Simulation summary

1. KGaSnTe<sub>3</sub> (space group #63): r2SCAN+rVV10 reflectivity at 450 nm 38 %, reflectivity at 550 nm 36 %, reflectivity at 633 nm 35 %, reflectivity at 650 nm 35 %
2. LiRuCl<sub>6</sub> (space group #12): r2SCAN+rVV10 volume per atom 22.5 Å³ per atom
3. Tl3Cu2CdF9 (space group C2): r2SCAN+U shortest Cu–F bond length 1.90 Å, shortest Cd–F bond length 2.19 Å, shortest Tl–F bond length 2.76 Å
4. HgPuI<sub>3</sub> (space group #2): r2SCAN+rVV10 occupation n_5d per Hg atom 10, centroid of the occupied Hg 5d PDOS (E<sub>VBM</sub> = 0) -4.60 eV, occupation n_6d per Pu atom 2.0, occupation n_5f per Pu atom 5.3, centroid of the occupied Pu 5f PDOS (E<sub>VBM</sub> = 0) -0.81 eV, occupation n_5p per I atom 5.2
5. FrBrCl<sub>3</sub> (space group #1): r2SCAN+rVV10 formation energy -1.06 eV atom⁻¹
6. Ag<sub>2</sub>ZnAl<sub>2</sub> (space group #15): r2SCAN meta-GGA mean net atomic charge of Ag from Bader analysis -0.70 e, mean net atomic charge of Zn from Bader analysis -0.11 e, mean net atomic charge of Al from Bader analysis 0.76 e
7. GdHoCu<sub>2</sub>O<sub>2</sub>Se<sub>2</sub> (space group #99): r2SCAN meta-GGA m*<sub>DOS</sub> (electrons) 0.28 m_0, N<sub>C</sub> (300 K) 3.7e+18 cm⁻³, energy separation to the next conduction band of the same spin 0.46 eV, hole effective mass 0.84 m_0, hole DOS mass m<sub>dh</sub> 2.4 m_0, hole effective density of states (Nv) at room temperature 9.3e+19 cm⁻³
8. Cs<sub>2</sub>Ba<sub>2</sub>TeO<sub>6</sub> (space group #12): r2SCAN shifted to the HSE06 gap refractive index along c* at a wavelength of 589 nm 1.77, real part of the refractive index for E ∥ a at 589 nm 1.80, refractive index n<sub>b</sub> at 589 nm 1.81